Computed values

DFT-r2SCAN run on zinc-blende CdTe (No. 216), substitutional sodium impurity at the cadmium site neighboring a substitutional indium impurity at the cadmium site, in the q = 0 charge state (remark: such values missed their lab check, which had only other elements) finished: initial-state Te 3d core-level binding energy shift relative to the pristine crystal for an atom 5.0 Å from the defect center = -0.55 eV, initial-state Cd 3d core-level binding-energy shift relative to the perfect crystal, averaged over 2 atoms 6.1 Å from the defect center = 0.13 eV, initial-state Cd 3d core-level binding-energy shift relative to the perfect crystal, averaged over 2 atoms 6.2 Å from the defect center = -0.14 eV, initial-state Cd 3d core-level binding energy shift relative to the pristine crystal for an atom 7.0 Å from the defect center = -0.15 eV